formula & symmetry & case & theory & remark & result & observed \\
\hline
MoN2 & P-6m2 & -2% biaxial strain in the (0001) plane & GGA-PBEsol & - & softest optical mode frequency at q = 0 (negative if unstable) 591.7 cm^-1; average κ$_L$ at room temperature 188.6 W/(m·K); lattice contribution to the thermal conductivity normal to the c axis at room temperature 171.8 W/(m·K); lattice thermal conductivity parallel to c (300 K) 222.2 W/(m·K); average κ$_L$ at room temperature (isotopically pure) 264.9 W/(m·K) & - \\
AuO$_2$Sc & No. 166 & - & r²SCAN & - & computed band gap 2.21 eV & - \\
CaSn2O5 & C2/c & - & MS1 & - & harmonic average of the effective mass of holes over crystal directions 2.046 m0 & - \\
BaPdSnSi2 & I4mm & at the lattice parameters of BaPdGeSi2 & GGA-PBEsol & - & electronic density of states near the Fermi level (within about 0.2 eV) 0.321 states/eV per atom; direction-averaged ω$_p$ 5.019 eV; bare in-plane plasma frequency ω$_p$,ab 5.517 eV; free-carrier plasma energy in the c direction 3.832 eV; orientationally averaged ρλ figure of merit 15.64 10⁻¹⁶ Ω m²; ρ$_{0λ}$ within the basal plane 13.16 10⁻¹⁶ Ω m² & - \\
CoPdRuW & No. 47 & - & r²SCAN & - & electronic density of states near the Fermi level (within about 0.2 eV) 0.558 states/eV per atom; average v$_F$ 4.302 10⁵ m/s; spin polarisation near the Fermi level 11.03 %; largest on-site spin moment 1.526 μ_B & - \\
GaPSeSi & No. 156 & - & PBEsol+D3(BJ) & - & softest optical mode frequency at q = 0 (negative if unstable) 74.86 cm^-1 & - \\
CrNi$_3$Zn$_2$ & No. 123 & - & AM05 & - & electronic density of states near the Fermi level (within about 0.2 eV) 0.669 states/eV per atom & - \\
HfS$_4$Se$_2$Sn$_2$ & No. 8 & (001) in-plane biaxial strain of +1.2% & r2SCAN+D3(BJ) & - & elastic strain energy 3.088 meV atom⁻¹; direction-averaged in-plane stress σ$_{ip}$ (positive for tension) 1.688 GPa & - \\
FeHf$_2$LiO$_6$ & No. 146 & - & vdW-DF-cx+U & doubtful & CBM effective mass 5.04 m0 & - \\
AgMnAlTe3 & Cm & - & PBEsol+SOC & not the ground state & largest on-site spin moment 4.220 μ_B; magnitude of the largest atomic orbital magnetic moment 0.027 μ_B & - \\
Cd$_4$Hg$_4$S$_7$Se & No. 156 & - & HSE & - & computed band gap 1.01 eV & - \\
CrTi$_5$ & No. 65 & - & vdW-DF3-opt1 & - & electronic density of states near the Fermi level (within about 0.2 eV) 1.284 states/eV per atom & - \\
Co$_2$Sn$_2$Sr & No. 139 & - & LDA & - & electronic density of states near the Fermi level (within about 0.2 eV) 0.753 states/eV per atom & - \\
S$_3$SeWZr & No. 156 & - & LDA+SOC & - & electronic density of states near the Fermi level (within about 0.2 eV) 0.290 states/eV per atom & - \\
NbO$_4$Sb & No. 36 & - & SevenNet-0 (machine-learned potential) & - & frequency of the highest optical mode at Γ in the computed cell 809.6 cm^-1 & - \\
Se & No. 12 & under 1 GPa pressure & PET-OMat-S+D3(BJ) (machine-learned potential) & without LO-TO splitting & ω$_{max}$(Γ) 357 cm^-1 & Se (trigonal, P3121) at ambient pressure: highest zone-centre phonon 237 cm⁻¹ (A1 mode, Raman scattering) \\
Al$_3$CuTi$_2$ & No. 166 & - & HSE & without LO-TO splitting & ω$_{max}$(Γ) 523 cm^-1 & - \\
Pt$_5$Zn & No. 123 & - & PET-OMat-S (machine-learned potential) & without LO-TO splitting & ω$_{max}$(Γ) 206 cm^-1 & - \\
TiAgGa & P4/nmm & - & PET-MAD-S 1.6 (machine-learned potential) & - & softest optical mode frequency at q = 0 (negative if unstable) 64.31 cm^-1 & - \\
B$_2$LuO$_6$Sc & No. 148 & - & GGA-PBEsol & without LO-TO splitting & ω$_{max}$(Γ) 1228 cm^-1 & - \\
Pb$_5$SeTe$_4$ & No. 12 & (010) in-plane biaxial strain of +1% & PET-OMat-S (machine-learned potential) & - & volume 34.8 Å³/atom & - \\
In4AlGaN6 & Pm & +2% [100] uniaxial strain, lateral dimensions fixed & GGA-PBEsol & without LO-TO splitting & ω$_{max}$(Γ) 650 cm^-1 & - \\
As$_3$B$_4$In$_2$N$_3$ & No. 156 & - & HSE & - & volume 12.3 Å³/atom & - \\
Ga$_2$InPSb$_2$ & No. 156 & under 2 GPa pressure & HSE & - & computed band gap 0.00 eV & - \\